compound, symmetry, theory, remark, "E_mix (ref. CaN₆ and MgN₆, both Fddd) [meV/atom]"
CaMgN12, F222, r2SCAN, doubtful: the cell and its end members may not have kept one structure, 22.93